Calculated properties

PBEsol on r2SCAN+rVV10 geometries gives perovskite SrTiO3:Nd,Al (6 Nd_Sr + 6 Al_Ti per 8 f.u.) (one quasi-random cell, stress-free, space group Amm2, pseudocubic axes a ≤ b ≤ c) (remark: this method missed its lab check) a high-frequency dielectric constant along a of 4.93, an electronic dielectric constant ε∞ along b of 4.92 and a high-frequency relative permittivity parallel to the c axis of 4.92. PBEsol predicts that perovskite SrHfO3 with 1 In_Hf and 1 Nb_Hf substitutions in 8 formula units (zero-stress geometry in P-1, lowest-energy atomic arrangement found, axes chosen so that apc ≤ bpc ≤ cpc) (remark: the same calculation in PBEsol on the r2SCAN+rVV10 structure missed its lab check) has a high-frequency dielectric constant along a of 4.53, an electronic dielectric constant ε∞ along b of 4.56 and a high-frequency relative permittivity parallel to the c axis of 4.53. PBEsol gives perovskite SrZrO3 with 1 Na for Sr and 1 F for O in 8 formula units (lowest arrangement found, stress-free, space group Pm, pseudocubic axes a ≤ b ≤ c) (remark: the same calculation in PBEsol on the r2SCAN+rVV10 structure missed its lab check) a high-frequency dielectric constant along a of 4.61, an electronic dielectric constant ε∞ along b of 4.58 and a high-frequency relative permittivity parallel to the c axis of 4.43. LDA predicts that Sr5Ti4O13 in the Ruddlesden-Popper structure ((001) film clamped to the lattice of LaNiO3, space group Ccce, the ideal Ruddlesden-Popper cell's axes a ≤ b) (remark: the same calculation in PBEsol on the r2SCAN+rVV10 structure missed its lab check) has a high-frequency dielectric constant along a of 5.94, an electronic dielectric constant ε∞ along b of 5.94 and a high-frequency relative permittivity parallel to the c axis of 5.62. PBEsol predicts that a (100) superlattice of anatase TiO2 and SiO2 (3 and 1 cation planes in turn, stress-free, space group Pmma, the ideal anatase cell's axes) (remark: the same calculation in PBEsol on the r2SCAN+rVV10 structure missed its lab check) has a high-frequency dielectric constant along a of 5.93, an electronic dielectric constant ε∞ along b of 6.12 and a high-frequency relative permittivity parallel to the c axis of 5.63. LDA predicts that perovskite BaZrO3 with 1 Cd for Ba in 8 formula units (stress-free, space group Pm, pseudocubic axes a ≤ b ≤ c) (remark: the same calculation in PBEsol on the r2SCAN+rVV10 structure missed its lab check) has a high-frequency dielectric constant along a of 4.97, an electronic dielectric constant ε∞ along b of 4.94 and a high-frequency relative permittivity parallel to the c axis of 5.07. PBEsol on r2SCAN+rVV10 geometries predicts that perovskite BaTiO3 with 1 La_Ba and 1 Li_Ba substitutions in 8 formula units (zero-stress geometry in P4mm, lowest-energy atomic arrangement found, axes chosen so that apc ≤ bpc ≤ cpc) (remark: this method missed its lab check) has a high-frequency dielectric constant along a of 6.30, an electronic dielectric constant ε∞ along b of 6.30 and a high-frequency relative permittivity parallel to the c axis of 5.57. PBEsol on r2SCAN+rVV10 geometries gives anatase TiO2:In,Mo (2 In and 1 Mo at Ti sites, 16-formula-unit cell) (most stable arrangement identified, C2 cell fully relaxed at 0 GPa, ideal anatase axis convention with a ≤ b) (remark: this method missed its lab check) a high-frequency dielectric constant along a of 6.45, an electronic dielectric constant ε∞ along b of 6.45 and a high-frequency relative permittivity parallel to the c axis of 5.94. PBEsol predicts that anatase TiO2:Y,Sb (1 Y and 1 Sb at Ti sites, 16-formula-unit cell) (most stable arrangement identified, C2 cell fully relaxed at 0 GPa, ideal anatase axis convention with a ≤ b) (remark: the same calculation in PBEsol on the r2SCAN+rVV10 structure missed its lab check) has a high-frequency dielectric constant along a of 6.30, an electronic dielectric constant ε∞ along b of 6.30 and a high-frequency relative permittivity parallel to the c axis of 5.80. PBEsol on r2SCAN+rVV10 geometries gives perovskite CaTiO3:Zn,La (1 Zn_Ti + 2 La_Ca per 8 f.u.) (minimum-energy configuration among those sampled, fully optimized, P1 symmetry, a ≤ b ≤ c in pseudocubic notation) (remark: this method missed its lab check) a high-frequency dielectric constant along a of 5.97, an electronic dielectric constant ε∞ along b of 5.89 and a high-frequency relative permittivity parallel to the c axis of 5.88. PBEsol on r2SCAN+rVV10 geometries predicts that a superlattice built from repeated rutile TiO2/GeO2 (101) bilayers (1/3 cation-layer period, stress-free, P21/c symmetry, axes of the parent rutile cell) (remark: this method missed its lab check) has a high-frequency dielectric constant along a of 5.10, an electronic dielectric constant ε∞ along b of 5.12 and a high-frequency relative permittivity parallel to the c axis of 5.51. LDA predicts that Ruddlesden-Popper Sr4Hf3O10 ((001) film at +2% biaxial strain, space group P21/c, the ideal Ruddlesden-Popper cell's axes a ≤ b) (remark: the same calculation in PBEsol on the r2SCAN+rVV10 structure missed its lab check; the Ruddlesden-Popper cell can't hold tilts that may lower it) has a high-frequency dielectric constant along a of 4.29, an electronic dielectric constant ε∞ along b of 4.29 and a high-frequency relative permittivity parallel to the c axis of 4.25. LDA predicts that perovskite (SrTiO3)_8 containing 4 substitutional Ba at Sr positions (one quasi-random cell, (111) film at -2% biaxial strain, space group C2/c, pseudocubic axes a ≤ b ≤ c) (remark: the same calculation in PBEsol on the r2SCAN+rVV10 structure missed its lab check; for one orientation of the dopants; its symmetry isn't settled) has a high-frequency dielectric constant along a of 6.52, an electronic dielectric constant ε∞ along b of 6.52 and a high-frequency relative permittivity parallel to the c axis of 6.48. PBEsol gives Pb-substituted Ruddlesden-Popper Sr4Ti3O10 (2 Pb on Sr sites per 2 f.u.) (most stable ordering found, fully relaxed to zero stress, space group P1, a ≤ b in the undistorted Ruddlesden-Popper cell) (remark: the same calculation in PBEsol on the r2SCAN+rVV10 structure missed its lab check) a high-frequency dielectric constant along a of 6.38, an electronic dielectric constant ε∞ along b of 6.22 and a high-frequency relative permittivity parallel to the c axis of 6.17. PBEsol gives a (001) SrTiO3/SrZrO3 perovskite SL (1:3 layering, zero stress, Pc, pc axes labelled a ≤ b) (remark: the same calculation in PBEsol on the r2SCAN+rVV10 structure missed its lab check) a high-frequency dielectric constant along a of 4.79, an electronic dielectric constant ε∞ along b of 4.79 and a high-frequency relative permittivity parallel to the c axis of 4.88. PBEsol on r2SCAN+rVV10 geometries gives In-substituted perovskite SrHfO3 (1 In_Hf + 1 H_i per 8 f.u.) (minimum-energy configuration among those sampled, fully optimized, P1 symmetry, a ≤ b ≤ c in pseudocubic notation) (remark: this method missed its lab check) a high-frequency dielectric constant along a of 4.38, an electronic dielectric constant ε∞ along b of 4.38 and a high-frequency relative permittivity parallel to the c axis of 4.33. PBEsol on r2SCAN+rVV10 geometries predicts that perovskite KTaO3 with 2 Na for K in 8 formula units (one quasi-random cell, stress-free, space group P4/mmm, pseudocubic axes a ≤ b ≤ c) (remark: this method missed its lab check; its symmetry isn't settled) has a high-frequency dielectric constant along a of 5.39, an electronic dielectric constant ε∞ along b of 5.39 and a high-frequency relative permittivity parallel to the c axis of 5.39. PBEsol on r2SCAN+rVV10 geometries gives perovskite SrZrO3 with 1 Zn_Zr and 2 Nb_Zr substitutions in 8 formula units (zero-stress geometry in P-1, lowest-energy atomic arrangement found, axes chosen so that apc ≤ bpc ≤ cpc) (remark: this method missed its lab check) a high-frequency dielectric constant along a of 4.84, an electronic dielectric constant ε∞ along b of 4.82 and a high-frequency relative permittivity parallel to the c axis of 4.82. LDA predicts that the perovskite modification of GdScO3 (P21/c phase, (111) film, biaxial strain of +2%, a ≤ b ≤ c in pseudocubic notation) (remark: the same calculation in PBEsol on the r2SCAN+rVV10 structure missed its lab check) has a high-frequency dielectric constant along a of 4.94, an electronic dielectric constant ε∞ along b of 4.94 and a high-frequency relative permittivity parallel to the c axis of 4.68. PBEsol predicts that Zn/W co-substituted rutile TiO2 (1 Zn and 1 W per 16 f.u., each replacing one Ti) (energetically lowest arrangement found, zero-stress geometry, Fmm2, a_rutile ≤ b_rutile (ideal rutile cell)) (remark: the same calculation in PBEsol on the r2SCAN+rVV10 structure missed its lab check; its symmetry isn't settled) has a high-frequency dielectric constant along a of 7.18, an electronic dielectric constant ε∞ along b of 7.18 and a high-frequency relative permittivity parallel to the c axis of 8.34. LDA predicts that anatase TiO2:Be,Sb (1 Be and 2 Sb at Ti sites, 16-formula-unit cell) (most stable arrangement identified, P1 cell fully relaxed at 0 GPa, ideal anatase axis convention with a ≤ b) (remark: the same calculation in PBEsol on the r2SCAN+rVV10 structure missed its lab check) has a high-frequency dielectric constant along a of 6.05, an electronic dielectric constant ε∞ along b of 6.00 and a high-frequency relative permittivity parallel to the c axis of 5.72. PBEsol gives rock-salt CaO with 2 Be for Ca in 16 formula units (one quasi-random cell, stress-free, space group P-1, pseudocubic axes a ≤ b ≤ c) (remark: the same calculation in PBEsol on the r2SCAN+rVV10 structure missed its lab check) a high-frequency dielectric constant along a of 3.69, an electronic dielectric constant ε∞ along b of 3.70 and a high-frequency relative permittivity parallel to the c axis of 3.69. LDA gives Pb-substituted Ruddlesden-Popper Sr5Ti4O13 (2 Pb on Sr sites per 2 f.u.) (lowest-energy ordering found, relaxed to zero stress, SG P-1, in-plane axes of the ideal Ruddlesden-Popper cell labeled a ≤ b) (remark: the same calculation in PBEsol on the r2SCAN+rVV10 structure missed its lab check) a high-frequency dielectric constant along a of 6.41, an electronic dielectric constant ε∞ along b of 6.30 and a high-frequency relative permittivity parallel to the c axis of 6.24.